Calculated properties

According to DFT-r2SCAN, the cesium lithium silver telluride Cs₃LiAg₂Te₃ [P3m1, #156] has a volume per atom of 38 Å³/atom.
At the r2SCAN+rVV10 level, the bismuth rhenium oxide Bi₄Re₂O₁₃ [Pc, #7] shows a volume per atom of 16 Å³/atom.